First-principles data

Crystal; System; Theory; Remark; Result
gaseous FeCpEt(CO)⁺; doublet, cation of: carbonyl(cyclopentadienyl)(ethyl)iron; B2GP-PLYP-D3(BJ)//ωB97X-D3(BJ); spin-contaminated; ΔE_elec (quartet − doublet) 0.73 eV
monoclinic P21/c Hf0.5Zr0.5O2 with 12.5% cation-site Gd doping and 3.12% of O sites vacant for charge compensation; lattice-matched to the polar phase's (001) plane under 0% biaxial strain, own minimum-energy orientation, cation disorder from a single Hf14Zr14Gd4O62 SQS; DFT (LDA); not checked against measurements; "mean static k value at fixed strain 18.1; strain-clamped static relative permittivity normal to the film, longest cell axis out of plane and unique twofold axis in plane 15.7; average high-frequency dielectric constant ε_∞ 5.03; minimum principal value of the static relative permittivity tensor at fixed strain 15.5; intermediate principal low-frequency dielectric constant at constant strain, ionic plus electronic 18.9; largest principal low-frequency dielectric constant, clamped (fixed strain) 19.8"
Si-O bond-breaking step in wet etching of Sn silicate by aqueous HF (cluster model Si(OH)3-OSn(OH)3); associative attack at 1 molar etchant, with 3 more water molecules included explicitly; r2SCAN-D4/SMD//B3LYP-D4; "this method missed its lab check; the metal has fewer neighbors than in many solids, so may react far more easily than its film; the metal may hold too few waters; forms with a further bridge, which can be much lower, were left out"; "maximum Gibbs energy rise from the reactants or any minimum to a later transition state at 25 °C 62.2 kJ mol⁻¹; log10(k_Eyring/s⁻¹) per bond at 25 °C with 1 mol/L etchant 1.9"
Σ25 (430)[001] symmetric tilt grain boundary in rock-salt MgO; -; DFT-r2SCAN; "not checked against measurements; the work of separation may be too high; may not be converged; may depend on the cell's size"; W_sep (work of separation) 1.72 J m-2